- α-Al2O3, O self-interstitial paired with C substituting for Al, charge 0, spin 1/2, about C1 symmetry, nucleus: Al with 6 O at 1.80 to 2.02 Å, 1.86 Å from the atom with the most spin: HSE06 (remark: this charge is never the stable one; the isotropic part lacks core polarization) isotropic ²⁷Al hyperfine coupling a -11.2 MHz, axial ²⁷Al hyperfine coupling b (A∥ = a + 2b) 0.79 MHz
- 2H-AlN, nitrogen–aluminum divacancy, charge +3, spin 3/2, about Cs symmetry, nucleus: Al with 4 N at 1.89 to 1.90 Å, 2.84 Å from the atom with the most spin: PBEsol on HSE06 geometries (remark: a state with opposed spins is lower; the ground state is unsure; the isotropic part lacks core polarization) isotropic ²⁷Al hyperfine coupling a 3.62 MHz, axial ²⁷Al hyperfine coupling b (A∥ = a + 2b) 0.22 MHz